Computed values

According to DFT (r2SCAN), P at the (10-12)[1-210] symmetric tilt grain boundary in hcp Ru (substituting on the most compressed Ru site, one solute atom per 0.69 nm²) (remark: this method missed its lab check) has a segregation energy relative to a substitutional site in bulk Ru (negative = favorable segregation) of -1.50 eV.